Calculated properties

DFT-HSE06 predicts that LaY$_3$Se$_8$ [Cm] (remark: doubtful: the cell and its end members may not have kept one structure) has a ΔH$_{mix}$ relative to LaSe$_2$ (C2/m) and YSe$_2$ (C2/m) of 7.281 meV atom⁻¹.